Within HSE06 on r2SCAN geometries, an In atom (bonded to 6 O; to 5 O without the defect; 2.57 Å from the defect) at interstitial H (charge +1; as a hydroxyl; nearest metals In at 2.6 Å, In at 2.6 Å, Ga at 2.8 Å, Zn at 3.4 Å and In at 3.5 Å) in amorphous InGaZnO4 of low density (4.75 g/cm³) (remark: such values missed their lab check, which had only other elements; a learned potential made the glass) is found to have a quadrupole coupling constant C_Q of ¹¹⁵In of 155 MHz.

An In atom (bonded to 5 O at 2.02 to 2.48 Å) in amorphous In-Ga-Zn-O (In:Ga:Zn = 3:1:1) (pristine structure from quench run 4) was studied in LAK on r2SCAN geometries (remark: such values missed their lab check, which had only other elements; a learned potential made the glass), where its quadrupole coupling constant C_Q of ¹¹⁵In equals -259 MHz.

Within r2SCAN with semicore states, an In atom (bonded to 5 O at 2.09 to 2.28 Å) in amorphous In-Ga-Zn oxide (In:Ga:Zn = 2:1:1) (defect-free, quenched sample 4) (remark: such values missed their lab check, which had only other elements; a learned potential made the glass) is found to have a quadrupole coupling constant C_Q of ¹¹⁵In of 238 MHz.

Within r2SCAN, an In atom (bonded to 5 O at 2.09 to 2.28 Å) in glassy In$_2$O$_3$ (pristine structure from quench run 1) (remark: such values missed their lab check, which had only other elements; a learned potential made the glass) is found to have a quadrupole coupling constant C_Q of ¹¹⁵In of 267 MHz and an asymmetry parameter of the nuclear quadrupole interaction of 0.60.